DFT results

| Compound | Symmetry | Theory | Remark | Average volume per atom [Å³/atom] |
|---|---|---|---|---|
| GeMn5 | Cmmm | DFT-PBEsol | doubtful | 11.1 |
| Hg4SSeTe2 | Amm2 | Stillinger-Weber (force field) | - | 29.9 |